Q: What does r2SCAN+rVV10 give for the reaction SiH2Cl2 → SiH2Cl* + Cl* (dissociative adsorption) on Cu(110) clean surface (surface supercell of 1.08 nm²)?
A: The q$_B$(reacting Cu, TS) is 0.15 e, the q$_B$(reacting Si, TS) is 1.80 e and the q$_B$(reacting Cl, TS) is -0.63 e.

Task: estimate the r2SCAN+rVV10 result for the reaction O-Cu(dmap)* + H2O → O-Cu(OH)* + Hdmap (co-reactant's ligand exchange; following O-H* + Cu(dmap)2 → O-Cu(dmap)* + Hdmap; the grafted Cu is bonded to one O and one OH of the surface; dmap = 1-dimethylamino-2-propoxo) on alpha-cristobalite SiO$_2$ (101) surface, single silanol coverage 4.9 /nm² (surface supercell of 1.63 nm²) (remark: the reference surface relaxed to a lower form).
Answer: q$_B$(reacting Cu, TS) 1.14 e, q$_B$(reacting N, TS) -1.03 e and q$_B$(reacting H, TS) 0.63 e